{"compound": "ZnInGaO4", "space_group": "R3m", "system": "vacancy on O's site, ordered model, (1 Zn + 3 In)-coordinated O site, charge +2, no free-carrier scattering, 1e20 defects/cm³, 300 K, relaxation-time approximation", "method": "r2SCAN + T-matrix and Boltzmann transport", "remark": "this method missed its lab check on dopants that give free carriers; the defect's scattering is probably a little low; the real, disordered material conducts heat much less well; a lower structure may have been missed; this charge state may not be the stable one", "Λph at 50% cumulative κph [nm]": 200}